Al substitution for Si at the (112)[1-10] symmetric tilt GB in C11b-type MoSi2, substituting on the most compressed Si site, one solute atom per 0.82 nm² by r2SCAN meta-GGA (remark: not checked against measurements) -> impurity segregation energy with respect to a substitutional lattice site in bulk MoSi2 (negative if bound) 0.06 eV